First-principles data

GeRh4TiZn2 (P4/mmm, No. 123) | DFT (PBEsol) | bulk modulus B 218 GPa
CuSiTi (P6_3/mmc, No. 194) | HSE06 hybrid DFT | bulk modulus B 158 GPa
BaPbCoGe2 (I4mm) | DFT (PBEsol) | bulk modulus B 75 GPa
gallium monoxide (P4_12_12, No. 92) | DFT (PBEsol) | bulk modulus B 95 GPa
Al10Cu2MoW3 (P4/mmm, No. 123) | PET-OMat-S (machine-learned potential) | bulk modulus B 146 GPa
CaF6Mn (R-3, No. 148) | r2SCAN meta-GGA | bulk modulus B 20 GPa
Mn2Ni3Pt2Ru3 (P4/mmm, No. 123) | DFT (PBEsol) | bulk modulus B 190 GPa
GaCl2 (Cm) | rev-vdW-DF2 (remark: doubtful: it relaxed to a cell whose proportions differ from the given one's by over 8%) | bulk modulus B 15 GPa
In5NiY3 (P-62m, No. 189) | MACE-MPA-0 (machine-learned potential) | bulk modulus B 63 GPa
EuPt (P63/mmc) | HISS | bulk modulus B 63 GPa
Y3Ru2Sn (P4/mmm) | DFT (PBEsol) | bulk modulus B 97 GPa
Al2SSe2 (Cc, No. 9), keeping the Ga2SSe2 lattice | PET-OMat-S (machine-learned potential) | bulk modulus B 25 GPa
HgMnSeTe (P-4m2, No. 115) | PET-OMat-S (machine-learned potential) (remark: not the ground state) | bulk modulus B 40 GPa
HgIr7 (Fm-3m, No. 225), keeping the Ir7In lattice | r2SCAN meta-GGA | bulk modulus B 339 GPa
Hf3Pd5 (P4/mmm, No. 123) | PET-OMAD-S (machine-learned potential) | bulk modulus B 160 GPa
AuSc (Pm-3m, No. 221) | DFT (PBEsol) | bulk modulus B 118 GPa